DFT results

According to DFT-PBEsol, the band of the Al-C stretch of CH3 bonded to Al (mixed with the motion of the slab's own bonds; one mode per cell) at the reacting site after the step AlMe2* → AlMe* + Me* (earlier: AlMe3 monomer dissociates at its bond to Me) on bare amorphous-InGaZnO4 surface (lateral cell size 1.2 nm²) (remark: not checked against measurements; one small patch, and a learned potential made the glass; the product may have lower forms) has an IR intensity per cell with the field normal to the surface of 0.8 km/mol.
According to DFT-PBEsol, the band of the bend of OH bonded to Si (mixed with the Si-O stretch of OH bonded to Si; motion of the slab's own bonds; the lower in wavenumber of 2 such; one mode per cell) at the reacting site before the step O-SiMe3* + Sn(NMe2)4 → O-Sn(NMe2)3* + SiMe3(NMe2) (earlier: SiMe3(NMe2) binds at O-H and loses NMe2 as HNMe2) on α-cristobalite SiO2(101) surface with 4.9 single silanol groups per nm² (lateral cell size 1.6 nm²) (remark: not checked against measurements; rough, from few k-points) has an integrated IR absorption intensity per cell, summed over both in-plane polarisations of 77 km/mol.
According to rev-vdW-DF2, the band of the bend of CH bonded to two C (mixed with the C-C stretch of CH bonded to two C; the highest in wavenumber of 9 such; one mode per cell) at the reacting site after the step N-H* + SiPh(OMe)3 → N-SiPh(OMe)2* + MeOH on β-Si3N4(0001) with 6.0 NH2 and 6.0 NH per nm² (1.5 nm² cell) (remark: not checked against measurements; the product may have lower forms) has an IR intensity per cell with the field normal to the surface of 0.0 km/mol.
At the DFT-PBEsol level, the band of the W-F stretch of F bonded to Hf and W (mixed with the Hf-F stretch of F bonded to Hf and W; skeletal bend at W bonded to five F and two O; one mode per cell) at the reacting site after the step O-H* + WF6 → O-WF5* + HF on hydroxylated (-111)-oriented monoclinic HfO2 surface with 2.3 × 10¹⁴ terminal and 2.3 × 10¹⁴ bridging OH per cm² (lateral cell size 1.3 nm²) (remark: not checked against measurements; other bonds also changed, which the equation doesn't show; the product may have lower forms) shows an IR intensity per cell with the field normal to the surface of 3.0 km/mol.
At the rev-vdW-DF2 level, the band of the O-H stretch of weakly hydrogen-bonded OH bonded to two Ir (one mode per cell) at the reacting site after the step RuCp2 → C10H9Ru* + H* (RuCp2 dissociates at a C-H bond of a ring) on Ir(111) with fcc-site O at one-quarter-monolayer coverage in a (2×2) arrangement (lateral cell size 1.0 nm²) (remark: not checked against measurements; the product may have lower forms) shows an IR intensity per cell with the field normal to the surface of 18 km/mol.
According to rev-vdW-DF2, the band of the bend of CH bonded to two C and Mo (the lower in wavenumber of 2 such; one mode per cell) at the reacting site before the step C5H5* → C5H4* + H* (earlier: Cp is adsorbed alone) on bare (110)-oriented Mo (lateral cell size 1.1 nm²) (remark: not checked against measurements) has an IR intensity per cell with the field normal to the surface of 6.5 km/mol.
At the DFT-PBEsol level, the band of the bend of OH bonded to Ge (2 modes per cell) at the reacting site after the step O-H* + MoO2Cl2 → O-MoO2Cl* + HCl on Ge(100)-(2×1), with one OH and one H on each dimer, and every OH on the same side of the row (1.3 nm² cell) (remark: not checked against measurements; the product may have lower forms) shows an IR intensity per cell with the field normal to the surface of 24 km/mol.
At the r²SCAN+rVV10 level, the band of the wag of SiH2 bonded to Cl and Ge (one mode per cell) at the reacting site after the step SiH2Cl2(g) → SiH2Cl* + Cl* (at neighbouring atoms of two dimers in one row (bare Ge and bare Ge)) on otherwise H-covered Si(001)-2×1 (2.4 nm² cell) (remark: not checked against measurements; the product may have lower forms) shows an IR intensity per cell with the field normal to the surface of 86 km/mol.
At the r²SCAN+rVV10 level, the band of the rock of NH2 bonded to Ga and Hf (one mode per cell) at the reacting site after the step N-H* + HfCl4 → N-HfCl3* + HCl on GaN(10-10) slab with a single H adsorbed on every top-layer N and a single NH2 on every top-layer Ga (lateral cell size 1.0 nm²) (remark: not checked against measurements; the product may have lower forms) shows an IR intensity per cell with the field normal to the surface of 0.0 km/mol.
At the r²SCAN+rVV10 level, the band of the antisymmetric Hf-O stretch of O bonded to Hf and three La (mixed with the antisymmetric La-O stretch of O bonded to Hf and three La; one mode per cell) at the reacting site after the step O-H* + O-HfCl3* → (O)2HfCl2* + HCl (earlier: HfCl4 binds at O-H and loses Cl as HCl) on (0001)-oriented hexagonal La2O3 with a hydroxylated surface (OH coverage: 10.0 nm⁻²) (lateral cell size 1.2 nm²) (remark: not checked against measurements; one of several forms of this termination; the product may have lower forms; less sure, as it couples to atoms that were held) shows an IR intensity per cell with the field normal to the surface of 0.3 km/mol.
According to DFT-PBEsol, the band of the rock of CH3 bonded to N (mixed with the antisymmetric N-C stretch of CH3 bonded to N; the 2nd highest in wavenumber of 3 such; 12 modes per cell) at the reacting site after the step Hf(NMe2)4 → Hf(NMe2)3* + NMe2* on Ru(0001) surface with a (2×2) overlayer of O in hcp hollows at 0.25 ML coverage (lateral cell size 1.0 nm²) (remark: not checked against measurements; the product may have lower forms) has an IR intensity per cell with the field normal to the surface of 4.8 km/mol.
According to rev-vdW-DF2, the band of the symmetric Mo-F stretch of F bonded to Mo (mixed with the Al-O stretch of OH bonded to two Al; bend of OH bonded to two Al; one mode per cell) at the reacting site before the step O-H* + O-MoF5* → (O)2MoF4* + HF (earlier: MoF6 binds at O-H and loses F as HF) on hydroxylated α-Al2O3(0001), with 15.3 bridging OH per nm² (1.4 nm² cell) (remark: not checked against measurements; less sure, as it couples to atoms that were held) has an IR intensity per cell with the field normal to the surface of 17 km/mol.